At the DD-PBE0 on HSE06 geometries level, Cu on Zn's site next to a vacancy of Zn in wurtzite ZnO (P63mc) (charge 0, spin 3/2, about C1 symmetry) (remark: sensitive to the k-mesh) shows an integrated spin density summed over all Cu sites of 0.97 electrons, an integrated spin density summed over all O sites of 1.98 electrons and an integrated spin density summed over all Zn sites of 0.05 electrons.
According to HSE06 hybrid DFT, a Cu(Zr) center in monoclinic zirconia (charge 0, spin 1/2, about C1 symmetry) has an integrated spin density summed over all Cu sites of 0.00 electrons, an integrated spin density summed over all O sites of 1.04 electrons and an integrated spin density summed over all Zr sites of -0.03 electrons.